Task: estimate the OFR2 result for Co substituting for Ir in Ta4Ir [I4/m] (1 in 5) (remark: doubtful: it includes the strain energy of another functional's geometry).
Answer: substitutional energy 1.54 eV

Task: estimate the PET-OMat-S (machine-learned potential) result for the (100) facet of AgCuS (silver copper sulfide) [Pnma, orthorhombic] (11.9 Å film).
Answer: surface energy per unit area 0.55 J m-2

Q: What does HSE06+D3 give for Ba2SI2 [C2/m, monoclinic]?
A: The calculated band gap E_g is 3.72 eV.

Task: estimate the PET-MAD-S 1.6 (machine-learned potential) result for the (10-10) facet of ScInTe2 (scandium indium telluride) [R-3m, rhombohedral] (10.8 Å film).
Answer: surface energy per unit area 0.65 J m-2

Task: estimate the HISS result for GaAlBSb3 [Imm2, orthorhombic].
Answer: calculated band gap E_g 0.80 eV

Task: estimate the DFT (PBEsol) result for a neutral V(Sn) center in CaLa2SnN (calcium lanthanum tin nitride) [P4/mmm, tetragonal] (30-atom cell, from the pure elements).
Answer: energy of formation 4.03 eV

Task: estimate the HISS result for Ga2Al4P3As3 [P3m1, trigonal].
Answer: calculated maximum gap around the Fermi energy 2.237 eV and calculated ε(lowest unoccupied) − ε(highest occupied) 2.237 eV

Task: estimate the DFT (PBEsol) result for Sr2O5I [C2, monoclinic].
Answer: DOS within ~0.2 eV of E_F 0.401 states/eV per atom